DFT results

r2SCAN+rVV10 predicts that the band of the bend of SiH bonded to Ge (mixed with the bend of SiH bonded to three Si; one mode per cell) at the reacting site after the step SiH3* → SiH* + H2(g) (at two bonded surface atoms (Ge-SiH3 and Ge-H)) on otherwise H-terminated Si(110) (supercell cross-section 1.3 nm²) (remark: not checked against measurements; this method's intensities are noisy on Si and Ge, and weak ones by twofold or more; the product may have lower forms) has an IR intensity per cell with the field normal to the surface of 3.6 km/mol.

DFT-PBEsol predicts that the band of the O-H stretch of hydrogen-bonded OH bonded to Hf and Si (one mode per cell) at the reacting site before the step O-HfCl3* + NH3 → O-HfCl2(NH2)* + HCl (earlier: HfCl4 binds at O-H and loses Cl as HCl) on α-cristobalite SiO2(101) surface with 4.9 single silanol groups per nm² (supercell cross-section 1.6 nm²) (remark: not checked against measurements; rough, from few k-points) has an IR intensity per cell summed over both in-plane directions of 920 km/mol.